When CuMgV2O7 (space group P2/c) is calculated with r²SCAN+U, the mean Cu Bader volume is 10.6 Å^3, the mean Mg Bader volume is 4.9 Å^3, the mean V Bader volume is 7.3 Å^3 and the mean O Bader volume is 15.1 Å^3.
When V2Au (space group C2/m) is calculated with DFT (r2SCAN), the mean V Bader volume is 12.0 Å^3 and the mean Au Bader volume is 20.6 Å^3.
We ran r²SCAN+rVV10 on SrBiSe3 (space group P212121, orthorhombic) and found that its mean Sr Bader volume is 19.1 Å^3, its mean Bi Bader volume is 24.7 Å^3 and its mean Se Bader volume is 32.1 Å^3.
When IrAuIn3 (space group P2, monoclinic) is calculated with DFT (r2SCAN), the mean Ir Bader volume is 24.4 Å^3, the mean Au Bader volume is 25.4 Å^3 and the mean In Bader volume is 20.9 Å^3.
We ran DFT (r2SCAN) on PaVSiO6 (space group P312, trigonal) and found that its mean Pa Bader volume is 15.7 Å^3, its mean V Bader volume is 7.5 Å^3, its mean Si Bader volume is 2.6 Å^3 and its mean O Bader volume is 12.2 Å^3.
When LaPd8In2 (space group C2/m, monoclinic) is calculated with DFT (r2SCAN), the mean La Bader volume is 18.1 Å^3, the mean Pd Bader volume is 17.6 Å^3 and the mean In Bader volume is 15.4 Å^3.
We ran DFT (r2SCAN) on LuV2Al20 (space group Fd-3m, cubic) and found that its mean Lu Bader volume is 15.5 Å^3, its mean V Bader volume is 15.2 Å^3 and its mean Al Bader volume is 16.2 Å^3.
When Pd3Ag3Au2 (space group Pmmm, orthorhombic) is calculated with DFT (r2SCAN), the mean Pd Bader volume is 16.0 Å^3, the mean Ag Bader volume is 15.4 Å^3 and the mean Au Bader volume is 18.4 Å^3.
We ran r²SCAN+U on CsFe2F6 (space group C2/m) and found that its mean Cs Bader volume is 38.7 Å^3, its mean Fe Bader volume is 8.2 Å^3 and its mean F Bader volume is 14.9 Å^3.
We ran r²SCAN+U on KVOF3 (space group C2/m) and found that its mean K Bader volume is 19.0 Å^3, its mean V Bader volume is 7.3 Å^3, its mean O Bader volume is 18.7 Å^3 and its mean F Bader volume is 14.0 Å^3.
When C18H15ClN2 (space group P-1, triclinic) is calculated with r²SCAN+rVV10, the mean C Bader volume is 10.2 Å^3, the mean H Bader volume is 6.9 Å^3, the mean N Bader volume is 16.5 Å^3 and the mean Cl Bader volume is 30.3 Å^3.
When Ba3AlBi3 (space group Cmce, orthorhombic) is calculated with r²SCAN+rVV10, the mean Ba Bader volume is 31.9 Å^3, the mean Al Bader volume is 13.4 Å^3 and the mean Bi Bader volume is 57.7 Å^3.
We ran DFT (r2SCAN) on CaTiSi2O7 (space group C2, monoclinic) and found that its mean Ca Bader volume is 11.7 Å^3, its mean Ti Bader volume is 7.0 Å^3, its mean Si Bader volume is 2.8 Å^3 and its mean O Bader volume is 14.5 Å^3.
When Sc7Au2Se2 (space group Imm2, orthorhombic) is calculated with DFT (r2SCAN), the mean Sc Bader volume is 13.9 Å^3, the mean Au Bader volume is 38.0 Å^3 and the mean Se Bader volume is 30.4 Å^3.
We ran DFT (r2SCAN) on La2YPt4Ge3 (space group P-4m2, tetragonal) and found that its mean La Bader volume is 21.7 Å^3, its mean Y Bader volume is 15.0 Å^3, its mean Pt Bader volume is 24.5 Å^3 and its mean Ge Bader volume is 17.6 Å^3.
When ScAg2Bi (space group P4/mmm) is calculated with DFT (r2SCAN), the mean Sc Bader volume is 12.3 Å^3, the mean Ag Bader volume is 21.6 Å^3 and the mean Bi Bader volume is 29.4 Å^3.
We ran DFT (r2SCAN) on TaWIr2 (space group Pmmm, orthorhombic) and found that its mean Ta Bader volume is 12.4 Å^3, its mean W Bader volume is 13.6 Å^3 and its mean Ir Bader volume is 17.7 Å^3.
We ran DFT (r2SCAN) on Ba3SrO4 (space group Cmmm, orthorhombic) and found that its mean Ba Bader volume is 24.4 Å^3, its mean Sr Bader volume is 18.2 Å^3 and its mean O Bader volume is 17.6 Å^3.
When elpasolite Rb2NaYF6 (space group Fm-3m, cubic) is calculated with DFT (r2SCAN), the mean Rb Bader volume is 25.8 Å^3, the mean Na Bader volume is 7.7 Å^3, the mean Y Bader volume is 11.9 Å^3 and the mean F Bader volume is 16.8 Å^3.
We ran r²SCAN+rVV10 on Li(H2SO4)3(HSO4) (space group P1, triclinic) and found that its mean Li Bader volume is 3.1 Å^3, its mean H Bader volume is 1.3 Å^3, its mean S Bader volume is 3.5 Å^3 and its mean O Bader volume is 15.9 Å^3.
When Zn5Ga7 (space group C2/m, monoclinic) is calculated with DFT (r2SCAN), the mean Zn Bader volume is 14.9 Å^3 and the mean Ga Bader volume is 17.1 Å^3.
We ran r²SCAN+rVV10 on BaSrS2 (space group R-3m, rhombohedral) and found that its mean Ba Bader volume is 27.0 Å^3, its mean Sr Bader volume is 19.4 Å^3 and its mean S Bader volume is 36.5 Å^3.
When YPdGa2 (space group Cmcm, orthorhombic) is calculated with DFT (r2SCAN), the mean Y Bader volume is 15.4 Å^3, the mean Pd Bader volume is 21.7 Å^3 and the mean Ga Bader volume is 18.1 Å^3.
We ran DFT (r2SCAN) on Cs2TiTa6O18 (space group P-3m1, trigonal) and found that its mean Cs Bader volume is 38.2 Å^3, its mean Ti Bader volume is 6.8 Å^3, its mean Ta Bader volume is 9.3 Å^3 and its mean O Bader volume is 14.7 Å^3.